Computed values

NiCu6Sn2 in P3m1, trigonal was studied in r2SCAN, where its ΔHf equals 0.03 eV atom⁻¹.
LiCuCdGeS4 in Pc was studied in r2SCAN, where its ΔHf equals -0.76 eV atom⁻¹.
Na2Ba4C12H7 in P-3m1, trigonal was studied in r2SCAN, where its ΔHf equals -0.29 eV atom⁻¹.
Within r2SCAN+rVV10, Hf4WC4N in I4/m, tetragonal is found to have a ΔHf of -1.01 eV atom⁻¹.
SrMgVO5 in P2_12_12_1, orthorhombic was studied in r2SCAN+U, where its ΔHf equals -2.67 eV atom⁻¹.
Zr4Tl2C2N in R-3m, rhombohedral was studied in r2SCAN, where its ΔHf equals -0.95 eV atom⁻¹.
Mn4ScN5 in C2/m, monoclinic was studied in r2SCAN, where its ΔHf equals -0.87 eV atom⁻¹.
MnCoPt2 in P2/m, monoclinic was studied in r2SCAN, where its ΔHf equals -0.43 eV atom⁻¹.
LaLu2O3N in Pnma was studied in r2SCAN, where its ΔHf equals -3.21 eV atom⁻¹.
Cu12Sb4Se13 in I-43m was studied in r2SCAN, where its ΔHf equals -0.20 eV atom⁻¹.
Within r2SCAN, HfBi in P4/nmm, tetragonal is found to have a ΔHf of -0.15 eV atom⁻¹.
luzonite (Cu3AsS4) was studied in r2SCAN, where its ΔHf equals -0.28 eV atom⁻¹. Experiment gives Cu3AsS4 (phase not stated) a formation enthalpy of -172.2 kJ/mol (298 K, EMF).
DySF in P4/nmm was studied in r2SCAN+rVV10, where its ΔHf equals -3.44 eV atom⁻¹.
BaFe6Co6Sn6 in P-3, trigonal was studied in r2SCAN, where its ΔHf equals 0.04 eV atom⁻¹.
Within r2SCAN+rVV10, SrLu2S4 in Pnma, orthorhombic is found to have a ΔHf of -2.44 eV atom⁻¹.
Within r2SCAN+rVV10, CsKIn2F6 in Pc, monoclinic is found to have a ΔHf of -2.77 eV atom⁻¹.
Ba3Ir4Ge16 in I4/mmm, tetragonal was studied in r2SCAN+rVV10, where its ΔHf equals -0.40 eV atom⁻¹.
Within r2SCAN+rVV10, Ba2In2Te3 in R-3m is found to have a ΔHf of -1.29 eV atom⁻¹.
Sc2MoGaC2 in P6_3/mmc, hexagonal was studied in r2SCAN, where its ΔHf equals -0.56 eV atom⁻¹.
Within r2SCAN+rVV10, LaCuTeSe in P2_1/c, monoclinic is found to have a ΔHf of -1.42 eV atom⁻¹.
Y9Hf2N13 in P4/mmm was studied in r2SCAN, where its ΔHf equals -1.71 eV atom⁻¹.
Within r2SCAN, La4MgBi2 in I-42d, tetragonal is found to have a ΔHf of -0.68 eV atom⁻¹.
Within r2SCAN, SrPd5 in P6/mmm, hexagonal is found to have a ΔHf of -0.38 eV atom⁻¹.
Within r2SCAN, Sn3Ge5S12 in P21 is found to have a ΔHf of -0.42 eV atom⁻¹.